At the r²SCAN level, the neutral point defect V_La in Ga2LaSc2 (I4/mmm) (25-site supercell, all Δμ = 0 relative to the elemental phases) shows a defect formation energy of 4.59 eV. At the r2SCAN+rVV10+SOC level, a neutral H interstitial in Cd3Hg3Se2Te4 (P1) (24-atom cell, from the pure elements) (remark: doubtful: it includes the strain energy of another functional's geometry) shows a defect formation energy of 1.15 eV. According to HSE06, the neutral point defect V_Ni in AuNi4Sc (F-43m) (24-site supercell, all Δμ = 0 relative to the elemental phases) (remark: doubtful: it includes the strain energy of another functional's geometry) has a defect formation energy of -0.59 eV. According to PET-OMAD-S (machine-learned potential), a neutral As interstitial in LaY3As4 (Cmmm) (48-atom cell, from the pure elements) has a defect formation energy of 2.34 eV. At the r2SCAN+D3(BJ)-ATM level, the neutral point defect V_In (site 2 of 8) in In8SSe7 (P3m1) (48-site supercell, all Δμ = 0 relative to the elemental phases) (remark: doubtful: it includes the strain energy of another functional's geometry) shows a defect formation energy of 2.83 eV. According to PBEsol+D3, the neutral point defect S_Se (site 2 of 4) in S6Se4Sn5 (P3m1) (45-site supercell, all Δμ = 0 relative to the elemental phases) (remark: doubtful: it includes the strain energy of another functional's geometry) has a defect formation energy of -0.33 eV. At the PBEsol level, the neutral point defect Ga_Al (site 5 of 5) in Al5As6Ga2P (Cm) (28-site supercell, all Δμ = 0 relative to the elemental phases) shows a defect formation energy of 0.26 eV. At the HSE06 level, a neutral Y vacancy in L12 YPd3 (Pm-3m) (32-atom cell, Pd-rich) (remark: doubtful: it includes the strain energy of another functional's geometry) shows a defect formation energy of 1.65 eV. According to SevenNet-0 (machine-learned potential), the neutral point defect C_i in C4GaTi8 (I4/m) (26-site supercell, all Δμ = 0 relative to the elemental phases) has a defect formation energy of -0.59 eV. According to PBEsol, the neutral point defect V_Si in CaO4SiSr (P2_1/m) (28-site supercell, all Δμ = 0 relative to the elemental phases) has a defect formation energy of 11.16 eV. According to PBEsol, a neutral Au-on-Cu antisite (next to 1 Al, 8 Au and 5 Cu) in Au5Cu4Al (P4/mmm) (40-atom cell, from the pure elements) has a defect formation energy of 0.19 eV. At the r²SCAN level, a neutral Se vacancy (site 2 of 2) in Sc4BiAsSe2 (P2/m) (32-atom cell, from the pure elements) shows a defect formation energy of 4.39 eV. At the vdW-DF2 level, the neutral point defect V_Pt (site 2 of 2) in Pt3RuY4 (P4/mmm) (32-site supercell, all Δμ = 0 relative to the elemental phases) (remark: doubtful: it includes the strain energy of another functional's geometry) shows a defect formation energy of 2.38 eV. According to r²SCAN, the neutral point defect V_Ba (site 1 of 2) in 4H hexagonal perovskite BaCrO3 (40-site supercell, all Δμ = 0 relative to the elemental phases) (remark: not the ground state; doubtful: it includes the strain energy of another functional's geometry) has a defect formation energy of 7.75 eV. At the PBEsol level, the neutral point defect V_Cr (site 1 of 2) in Cr2N5TiZr2 (R3m) (40-site supercell, all Δμ = 0 relative to the elemental phases) (remark: not the ground state) shows a defect formation energy of 1.14 eV. At the PBEsol level, a neutral Cr vacancy (site 2 of 3) in NbCrCo (Amm2) (36-atom cell, from the pure elements) shows a defect formation energy of 2.13 eV.